Task: estimate the PBE+D3(BJ) result for S3SeV2 in P3m1.
Answer: electronic DOS in a window of about ±0.4 eV centered on the Fermi energy 0.489 states/eV per atom, spin polarization near the Fermi level -14.98 % and largest on-site spin moment 0.731 μ_B

Task: estimate the PBE+D3(BJ) result for a two-dimensional crystal of zirconium disulfide (ZrS2) in P63mc (3-layer stack).
Answer: cleavage energy 0.4 J/m^2

Q: What does DFT-LDA give for the (10-10) surface of Hg2Na in P6/mmm (4.5 Å thick layer) (remark: doubtful)?
A: The electronic DOS in a window of about ±0.2 eV centered on the Fermi energy is 0.290 states/eV per atom.

Q: What does GGA-PBE give for the (110) surface of chalcopyrite copper indium sulfide in I-42d (9.9 Å thick layer)?
A: The E_surf is 0.4 J/m^2.

Task: estimate the PET-OMAD-S (machine-learned potential) result for a two-dimensional crystal of GeHfSSe3 (remark: doubtful: the cell and its end members may not have kept one structure).
Answer: mixing enthalpy ΔH_mix with respect to Ge2Se3S and Hf2Se3S in the same 2D structure 72.24 meV/atom

Task: estimate the GGA-PBEsol result for In2NP in P3m1.
Answer: atomic volume 20 A^3/atom

Q: What does GGA-PBE give for the (10-10) surface of rubidium hexafluorostannate (Rb2SnF6) in P-3m1 (16.1 Å thick layer)?
A: The E_surf is 0.2 J/m^2.

Q: What does SevenNet-0 (machine-learned potential) give for AlGaO6W in P-421m?
A: The atomic volume is 10 A^3/atom.

Task: estimate the PW91 result for the (100) surface of AsCr2P in Pmn21 (7.8 Å thick layer) (remark: doubtful: it includes the strain energy of another functional's geometry).
Answer: E_surf 1.8 J/m^2

Q: What does GGA-PBE give for the (110) surface of Mo2CoNi in Pmmm (6.5 Å film)?
A: The E_surf is 2.5 J/m^2.

Q: What does BLYP+D3 give for a neutral vacant O site (site 2 of 3) in O8Si3Sn in Immm (relative to the pure elements, supercell of 36 atoms) (remark: doubtful: it includes the strain energy of another functional's geometry)?
A: The defect formation enthalpy ΔHf is 3.1 eV.

Task: estimate the WC result for the (110) surface of zinc-blende indium phosphide (14.5 Å thick layer) (remark: doubtful: it includes the strain energy of another functional's geometry).
Answer: E_surf 0.7 J/m^2
When it is measured, the surface energy is 0.86 J/m² ((110) face, fracture surface energy).

Q: What does MACE-MPA-0 (machine-learned potential) give for the (0001) surface of MnW3 in R-3m (5.3 Å thick layer)?
A: The E_surf is 3.4 J/m^2.

Q: What does r²SCAN give for MnTe2Zr6 in P-62m?
A: The electronic DOS in a window of about ±0.4 eV centered on the Fermi energy is 0.675 states/eV per atom, the spin polarization near the Fermi level is -11.18 % and the largest on-site spin moment is 2.787 μ_B.

Q: What does r²SCAN give for the (10-10) surface of GeHfMn in P-62m (11.3 Å thick layer)?
A: The electronic DOS in a window of about ±0.2 eV centered on the Fermi energy is 0.595 states/eV per atom, the spin polarization near the Fermi level is -10.99 % and the largest on-site spin moment is 3.362 μ_B.

Task: estimate the GGA-PBEsol result for a neutral vacant Se site (3-fold site) in lacunar spinel GaMo4Se8 (calculated in a cell of 26 atoms).
Answer: net spin magnetic moment per cell 0.088 μ_B and largest on-site spin moment 0.026 μ_B

Q: What does SCAN give for neutral interstitial As in Al4As2GaP3 in Cm (calculated in a cell of 30 atoms) (remark: doubtful)?
A: The net spin magnetic moment per cell is 0.998 μ_B and the largest on-site spin moment is 0.151 μ_B.

Task: estimate the GGA-PBEsol result for neutral Se on the S site (site 1 of 3) in S4SeTe3Tl8 in Cmm2 (relative to the pure elements, supercell of 32 atoms).
Answer: defect formation enthalpy ΔHf -0.1 eV

Q: What does GGA-PBEsol give for the (001) surface of cassiterite (tin dioxide) (6.4 Å thick layer)?
A: The average nearest-neighbor distance ⟨dNN⟩ is 1.990 Å, the vertical distance between the film's topmost and bottommost nuclei is 5.127 Å and the closest atom–atom distance is 1.971 Å.

Task: estimate the GGA-PBE result for the (110) surface of Ni2ZnGa in P4/mmm (4.0 Å film).
Answer: work function φ 4.7 eV

Q: What does DFT-LDA give for a sheet of BN in Fmm2 (4 layers)?
A: The cleavage energy is 0.1 J/m^2.

Q: What does PBEsol+U give for Fe3Th in R-3m?
A: The magnetic moment is 1.4 μB/atom.
In experiments on it, the saturation moment per atom is 1.03 μB (PuNi3 type, 0 K).

Q: What does optB88-vdW give for the (100) surface of Sc5InN6 in C2/m (14.3 Å film)?
A: The computed minimum direct energy gap is 0.294 eV.

Q: What does GGA-PBE give for copper chromium disulfide (CuCrS2) in R3m?
A: The magnetic moment is 0.8 μB/atom.

Q: What does SevenNet-l3i5 (machine-learned potential) give for S substituting for P (next to 4 In) in In2GaP3 in I-4m2 (1 in 15)?
A: The ΔE_sub is -0.7 eV.

Task: estimate the LAK result for the (110) surface of rock-salt magnesium oxide (13.5 Å thick layer).
Answer: conduction band minimum below the vacuum level 2.4 eV
Experiment gives MgO (Fm-3m) an electron affinity of 0.85 eV.

Task: estimate the MACE-MPA-0 (machine-learned potential) result for Mg2AlTaO6 in Fm-3m.
Answer: atomic volume 11 A^3/atom

Task: estimate the PBE+D3 result for the (110) surface of cubic aluminum phosphide (5.8 Å thick layer).
Answer: IP 5.6 eV

Task: estimate the GGA-PBEsol result for the (101) surface of L10 iron platinum (4.4 Å thick layer).
Answer: average nearest-neighbor distance ⟨dNN⟩ 2.556 Å, vertical distance between the film's topmost and bottommost nuclei 2.426 Å and closest atom–atom distance 2.556 Å

Q: What does PBE+D3(BJ) give for a two-dimensional crystal of copper(II) selenide (CuSe) in P4/nmm (2-layer stack)?
A: The electronic DOS in a window of about ±0.2 eV centered on the Fermi energy is 0.723 states/eV per atom.

Task: estimate the r²SCAN result for an O dopant on a C site (site 1 of 5) in BC5Hf3Ta3 in P1 (on 1 of 15 sublattice sites) (remark: doubtful: it includes the strain energy of another functional's geometry).
Answer: ΔE_sub -2.9 eV

Q: What does GGA-PBE give for the (11-20) surface of MgGeN2 in P3m1 (9.7 Å film)?
A: The average nearest-neighbor distance ⟨dNN⟩ is 1.870 Å, the vertical distance between the film's topmost and bottommost nuclei is 8.598 Å and the closest atom–atom distance is 1.741 Å.